Computed values

r2SCAN+rVV10 run on CuPt-ordered InSb0.5As0.5 [R3m] finished: field gradient Vzz (Sb) = 4.85 ×10²¹ V/m², field gradient's asymmetry (Sb) = 0.00, quadrupole coupling size (Sb) = 63.7 MHz, highest NQR line (Sb) = 19.1 MHz, field gradient Vzz (As) = -2.95 ×10²¹ V/m², field gradient's asymmetry (As) = 0.00
DFT-r2SCAN run on orthorhombic La2MoTe3O12 [Pnma] finished: field gradient Vzz (La) = -9.07 ×10²¹ V/m², field gradient's asymmetry (La) = 0.95, quadrupole coupling size (La) = 45.2 MHz, highest NQR line (La) = 8.74 MHz, field gradient Vzz (Mo) = -2.44 ×10²¹ V/m², field gradient's asymmetry (Mo) = 0.05
DFT-r2SCAN run on PaSc3Ru3 [R3m] finished: field gradient Vzz (Sc) = 4.24 ×10²¹ V/m², field gradient's asymmetry (Sc) = 0.49, quadrupole coupling size (Sc) = 22.6 MHz, highest NQR line (Sc) = 4.71 MHz, field gradient Vzz (Ru) = 14.5 ×10²¹ V/m², field gradient's asymmetry (Ru) = 0.21
DFT-r2SCAN run on tetragonal BaPa4O10 [I4/mmm] finished: field gradient Vzz (Ba) = -22.9 ×10²¹ V/m², field gradient's asymmetry (Ba) = 0.00, quadrupole coupling size (Ba) = 131 MHz, highest NQR line (Ba) = 65.3 MHz